formula & system & theory & remark & core-level Ru 3d5/2 binding-energy shift (relative to the substrate's own line) [eV] & initial-state part of the Ru 3d5/2 shift (relative to the substrate's own line) [eV] & final-state (screening) part of the Ru 3d5/2 shift (relative to the substrate's own line) [eV] \\
\hline
bare (110) face of RuAl & surface Ru atom (bonded to H, 6 Al and 4 Ru, and to C of the adsorbate; level with the adsorbate-free surface's top heavy atom; one of 4 alike) beside intact adsorbed Ta(NMe2)5, at a coverage of 1.00/nm² & r²SCAN ΔSCF on r²SCAN+rVV10 geometries & its lab check passed, but had no case like this; at best metastable, as a reacted form is lower & -0.04 & 0.06 & -0.10 \\